Calculated properties

CaMo4Au2 in Imma by r²SCAN → volume 18.1 Å³ per atom
Ca₂Bi₂(PO₄)₃Cl in P1 by r2SCAN+rVV10 → shear modulus 33 GPa, Young's modulus 86 GPa